Calculated properties

rev-vdW-DF2 predicts that the Co_n cluster (n = 3) on silylated α-cristobalite SiO2(101) (OSiMe3 coverage 2.4 nm⁻², OH coverage 2.4 nm⁻²) (lowest form found, unreacted with the surface) (remark: the same calculation in r2SCAN+rVV10 missed its lab check; may include a change of the surface itself; an atom lies within the surface; rests on an intact structure that is metastable against reacting with the surface; the flat form isn't level) has a binding energy per atom against isolated adatoms (positive if bound) of 1.73 eV, an energy to detach one atom as an isolated adatom of 2.69 eV, an energy per atom relative to the bulk metal of 2.86 eV and a binding energy per atom against free atoms (positive if bound) of 2.32 eV.
LAK on r²SCAN geometries gives an O atom (bonded to 3 In and 1 Zn; 3.01 Å from the defect) at an O vacancy (charge +2; the missing O was bonded to 2 In and 1 Zn; nearest metals Zn at 2.1 Å, In at 2.5 Å, In at 2.5 Å, Zn at 2.6 Å and In at 3.4 Å) in amorphous In-Zn oxide (In:Zn = 5:1) (remark: such values missed their lab check; a learned potential made the glass) a quadrupole coupling C_Q of ¹⁷O of 2.85 MHz.
LAK on r²SCAN geometries gives a Zn atom (neighbours O at 1.87, 1.88 and 1.88 Å; nearest metal Zn at 2.99 Å; 2.47 Å from the defect) at an O vacancy (charge +2; the missing O was bonded to 4 Zn; nearest metals Zn at 1.9 Å, Zn at 2.0 Å, Zn at 2.2 Å, Zn at 2.5 Å and Zn at 3.4 Å) in amorphous oxide with a metal composition of In:Ga:Zn = 1:1:4 (remark: such values missed their lab check; a learned potential made the glass; includes a lasting rearrangement of the glass) a quadrupole coupling C_Q of ⁶⁷Zn of 56.3 MHz and a field-gradient asymmetry η of 0.16.
DFT-PBEsol gives randomly distributed Ag_Al substitutional defects in cubic nickel monoaluminide (space group Pm-3m) (2.8 per 100 lattice sites, or 6% of the Al sites) a density of 6.36 g/cm³ and a volume change from the perfect crystal with as many sites (uncertain by 0.5 points or more) of 1.0 %.
optB86b-vdW predicts that a 6-layer MoS2 stack with stacking sequence AbA CaC BcB CaC AbA BcB from bottom to top (sites lettered from the bottom, anions in capitals) (remark: not checked against measurements) has a mean electrostatic potential at layer 2's atoms minus layer 1's (from the bottom) of 66.5 mV, a mean electrostatic potential at layer 3's atoms minus layer 2's (from the bottom) of 58.4 mV, a mean electrostatic potential at layer 4's atoms minus layer 3's (from the bottom) of -58.4 mV, a mean electrostatic potential at layer 5's atoms minus layer 4's (from the bottom) of -59.5 mV and a mean electrostatic potential at layer 6's atoms minus layer 5's (from the bottom) of -66.5 mV.
RPBE//r²SCAN+rVV10 predicts that the ligand transfer F* + TiCl4 → Cl* + TiFCl3, which hands Cl to the added Al atom (originally bonded to 5 F; already with 1 Cl in place of as many F) on α-AlF3(01-12) + 1 AlF3 (1.92 nm² cell) (remark: not checked against measurements) has an adsorption energy before reaction (negative if bound) of 0.04 eV, a reaction energy (from the separated reactants to the separated products) of 0.33 eV, a reaction energy (from the separated reactants to the adsorbed products, before desorption) of -0.15 eV and a desorption energy of the gaseous product of 0.48 eV.
r²SCAN on HSE06 geometries gives substitutional Li on the Ga site next to substitutional Al on the Ga site in β-gallium(III) oxide (charge +1, spin 3/2, on the Ga site with 4 O at a mean 1.84 Å and the Ga site with 6 O at a mean 2.00 Å, about C1 symmetry, nucleus: O with 3 Ga at 1.85 to 2.01 Å, 4.93 Å from the atom with the most spin) (remark: the ground state is unsure; in a test radical the isotropic part was over 25% off the all-electron value) an isotropic ¹⁷O hyperfine coupling a of -14.2 MHz and an axial ¹⁷O hyperfine coupling b (A∥ = a + 2b) of -9.82 MHz.
rev-vdW-DF2 predicts that the Si2H6* + Cl* → SiH3SiH2* + HCl* step on Si-terminated Mo3Si(110) bearing a Cl precoverage of 8.9 atoms per nm² (1.35 nm² cell) (remark: not checked against measurements; an adsorbed state may be short-lived; the layer rearranges into a higher form than its reference, and a lower one may exist) has a reaction energy (each species adsorbed separately) of 0.48 eV.
one-shot HSE06 on r²SCAN+rVV10 orbitals and geometries gives a substrate-free HfO2 film with a thickness of 8 cation layers, cut parallel to the (011) plane of the polar Pca21 crystal (polar axis c, with 3 × (O added as a peroxide) on each face per 37 Å² cell) (remark: not checked against measurements; includes the effect of the field from its faces' net charge; the bare film is only metastable) an energy change from the bare film (per O added as a peroxide, taking up O2, negative if favorable) of 0.613 eV.
ωB97M-V/C-PCM//B3LYP-D4 gives aqueous-phase scission of the silicon–nitrogen bond in SiF3-N(CH3)2 (a molecular model for SiCN) by H3PO4 (3 further explicit waters, etchant at 1 mol/L, associative path) (remark: this method missed its lab check) a Gibbs energy of the product complex relative to the separated reactants (25 °C) of -102.0 kJ/mol.
binary-encounter-Bethe (BEB) theory on G0W0 levels//ωB97X-D3(BJ) gives gaseous TiCpF (name: (cyclopentadienyl)fluorotitanium) (remark: not checked against measurements) a peak total electron-impact ionization cross section of 16.8 Å² and an electron energy at the peak of the ionization cross section of 78 eV.
rev-vdW-DF2 predicts that SiH3Cl* → SiH2Cl* + H* on Si-terminated IrSi(011) (b < a < c) with 10.2 F nm⁻² preadsorbed (1.57 nm² cell) (remark: this method missed its lab check on clean surfaces' barriers; the layer has a lower arrangement that the search missed; the saddle has no imaginary mode on a rigid slab; the surface itself rearranges; counts from the reactant's rearranged layer; the top may be too high, as its layer is in a higher form than the reactant's; the search may have missed a lower arrangement of the layer; may include a further rebuilding of the surface; DFT didn't follow the whole path; the clean surface's value is doubtful) has an energy of the transition state less that on the clean surface, both relative to the gas of 0.16 eV.